First-principles data

| formula | symmetry | method | remark | ΔEf [eV atom⁻¹] |
|---|---|---|---|---|
| Cd4BeSe2Te3 | Imm2 | GGA-PBEsol | - | -0.42 |
| BiSbO4 | I41/a | AM05 | doubtful: it includes the strain energy of another functional's geometry | -1.13 |
| Zn4SSe2Te | Cmmm | SevenNet-l3i5 (machine-learned potential) | - | -0.36 |
| hexagonal ScCuIn | P6_3/mmc, no. 194 | HSE | - | -0.40 |